Computed values

GaAs (F-43m) at a substitutional Tl doping level of 6.9×10²⁰ cm⁻³ (Ga-site dopant fraction x = 3.12%), neutral dopants on a regular lattice, r2SCAN cell of the dopant-free crystal; DFT-r2SCAN; mean stress-free linear lattice strain 0.313 %; lattice strain Δa/a<sub>0</sub> normalised by the number of dopant atoms per unit volume 4.57 Å³
bulk Si (Fd-3m) containing Cd_Si defects at a site fraction of 1.56% (7.7×10²⁰ cm⁻³), neutral dopants on a regular lattice, r2SCAN cell of the dopant-free crystal; DFT-r2SCAN; mean stress-free linear lattice strain 0.252 %; lattice strain Δa/a<sub>0</sub> normalised by the number of dopant atoms per unit volume 3.26 Å³
Sc-doped AlN (P63mc, 2.78% of Al sites substituted, 1.3×10²¹ cm⁻³), neutral dopants on a regular lattice, r2SCAN cell of the dopant-free crystal; DFT-r2SCAN (remark: not checked against measurements); mean stress-free linear lattice strain 0.330 %; strain along the c axis if the cell were allowed to relax 0.185 %; linear strain transverse to c on releasing the cell constraint 0.403 %; lattice strain Δa/a<sub>0</sub> normalised by the number of dopant atoms per unit volume 2.47 Å³; computed strain-only band gap change ΔE<sub>g</sub> on doping -0.102 eV